Calculated properties

Compound & Space group & System & Theory & Theoretical E$_g$^dir [eV] \\
\hline
CsAuMgTe2 & Cmme & -1.5% biaxial strain in the (010) plane & r2SCAN meta-GGA & 2.632 \\